Calculated properties

Within HSE, TaWV2C4 (P3m1, trigonal) is found to have a calculated band gap of 0.0 eV.